Calculated properties

formula  symmetry  system  functional  remark  result
WMo3S4Te4  P3m1  -  r2SCAN+rVV10  -  calculated gap between filled and empty levels 0.000 eV
CdHg3Te4  Pmm2  Ga substituting for Hg (site 1 of 4), 8.33% Ga  RPBE  -  calculated gap between filled and empty levels 0.000 eV
Pb₃ZrTi₂O₉  Pmm2  nitrogen-on-oxygen substitution (N_O) (site 3 of 6), substituted fraction x = 1/18  HSE  -  calculated gap between filled and empty levels 1.277 eV
Cd₃Hg₃S₂Se₄  P3m1  -  r²SCAN  -  calculated gap between filled and empty levels 0.016 eV
InGa2As2Sb  Cm  neutral Ga-on-In antisite, under -1% of biaxial strain in the (001) plane (on the ordered crystal's own axes), 30-atom cell  GGA-PBEsol  -  calculated gap between filled and empty levels 0.000 eV
orthorhombic BaSi₂  Pnma  neutral missing silicon atom (V_Si) (site 3 of 3), supercell of 24 atoms  HSE  -  calculated gap between filled and empty levels 0.714 eV; net spin moment of the cell 2 μB; largest spin moment on one atom 0.112 μB
MoSeTe  P-6m2  As substituting for Se, 25% As  MS2  -  calculated gap between filled and empty levels 0.000 eV
In₆AlAs₇  I-4m2  neutral missing arsenic atom (V_As) (site 2 of 4), supercell of 28 atoms  GGA-PBEsol  -  calculated gap between filled and empty levels 0.000 eV
MoSSe  P-6m2  P substituting for Se, 1 in 8  HSE  -  calculated gap between filled and empty levels 0.000 eV
In₃GaSe₄  P3m1  -  DFT-LDA  -  calculated gap between filled and empty levels 0.125 eV
TiSiC₂  P1  neutral missing silicon atom (V_Si) (site 2 of 4), supercell of 48 atoms  revPBE  doubtful: the moment doesn't fit the electron count, so bands are partly filled on this k-mesh  calculated gap between filled and empty levels 0.000 eV
rock salt ZnO  -  copper-on-zinc substitution (Cu_Zn), substituted fraction x = 1/16  GGA-PBEsol  doubtful  calculated gap between filled and empty levels 0.280 eV